DFT results

gas-phase ion-pair formation e⁻ + HfCl3(Me-amd) → HfCl3⁺ + Me-amd⁻ + e⁻, Me-amd: N,N'-dimethylacetamidinato | B2GP-PLYP-D3(BJ)//ωB97X-D3(BJ) (remark: not checked against measurements) | 0 K thermochemical limit for the reaction: 11.42 eV
dissociative (e,2e) reaction of gas-phase MoCl3Br leading to neutral MoCl3 and the Br⁺ ion | CCSD(T)//ωB97X-D3(BJ) (remark: not checked against measurements; some of this molecule's thresholds have a large triples correction) | 0 K thermochemical limit for the reaction: 14.42 eV
MoCl2⁺ formation from gas-phase MoHCl2 (e⁻ + MoHCl2 → MoCl2⁺ + H + 2e⁻) | PBE0-D3(BJ)//ωB97X-D3(BJ) (remark: not checked against measurements) | 0 K thermochemical limit for the reaction: 11.02 eV
gas-phase dissociative ionization e⁻ + W(iPr)F5 → WF5⁺ + iPr + 2 e⁻ | PBE0-D3(BJ)//ωB97X-D3(BJ) (remark: not checked against measurements) | 0 K thermochemical limit for the reaction: 10.82 eV
gas-phase dissociative electron attachment e⁻ + Zr(iPr)Cl3 → Zr(iPr)Cl2⁻ (rearranged) + Cl | B2GP-PLYP-D3(BJ)//ωB97X-D3(BJ) (remark: not checked against measurements; a ground state's spin is unsure) | 0 K thermochemical limit for the reaction: 4.29 eV
gas-phase ion-pair dissociation e⁻ + GaCl2(OH) → GaCl(OH)⁺ + Cl⁻ + e⁻ | PBE0-D3(BJ)//ωB97X-D3(BJ) (remark: not checked against measurements) | 0 K thermochemical limit for the reaction: 8.61 eV
gas-phase dissociative electron attachment e⁻ + Mg(allyl)2 → Mg(allyl) + allyl⁻ | PBE0-D3(BJ)//ωB97X-D3(BJ) (remark: not checked against measurements) | 0 K thermochemical limit for the reaction: 1.67 eV
the gas-phase dissociative ionization e⁻ + WCl3(NH2) → WCl2(NH2) + Cl⁺ + 2 e⁻ | ωB97M-V//ωB97X-D3(BJ) (remark: not checked against measurements) | 0 K thermochemical limit for the reaction: 16.75 eV
InF2⁺ formation from gas-phase InHF2 (e⁻ + InHF2 → InF2⁺ + H + 2e⁻) | CCSD(T)//ωB97X-D3(BJ) (remark: not checked against measurements) | 0 K thermochemical limit for the reaction: 11.95 eV
the gas-phase dissociative ionization e⁻ + InMeEt → InEt⁺ + CH3 + 2 e⁻ | CCSD(T)//ωB97X-D3(BJ) (remark: not checked against measurements) | 0 K thermochemical limit for the reaction: 8.09 eV
gas-phase dissociative ionization e⁻ + ZnMe(OH) → ZnMe + OH⁺ + 2 e⁻ | CCSD(T)//ωB97X-D3(BJ) (remark: not checked against measurements) | 0 K thermochemical limit for the reaction: 17.43 eV
gas-phase dipolar dissociation e⁻ + Rh(CO)(PH3) → Rh(PH3)⁻ + CO⁺ + e⁻ | B2GP-PLYP-D3(BJ)//ωB97X-D3(BJ) (remark: not checked against measurements; a ground state's spin is unsure) | 0 K thermochemical limit for the reaction: 15.57 eV
gas-phase dissociative ionization e⁻ + isoprene → CH2CHCCH2⁺ + CH3 + 2 e⁻, parent molecule: 2-methyl-1,3-butadiene | CCSD(T)//ωB97X-D3(BJ) | 0 K thermochemical limit for the reaction: 11.44 eV
gas-phase dissociative electron attachment e⁻ + Ir(Me-amd)(CO)2 → Ir(CO)2⁻ + Me-amd, Me-amd: N,N'-dimethylacetamidinato | PBE0-D3(BJ)//ωB97X-D3(BJ) (remark: not checked against measurements) | 0 K thermochemical limit for the reaction: 2.29 eV
reaction MgH(OH)(g) + e⁻ → MgH⁺(g) + OH⁻(g) + e⁻ | ωB97M-V//ωB97X-D3(BJ) (remark: not checked against measurements) | 0 K thermochemical limit for the reaction: 9.92 eV
the gas-phase ion-pair formation e⁻ + SnMe3Ph → SnMe2Ph⁺ + CH3⁻ + e⁻ | PBE0-D3(BJ)//ωB97X-D3(BJ) (remark: not checked against measurements) | 0 K thermochemical limit for the reaction: 9.01 eV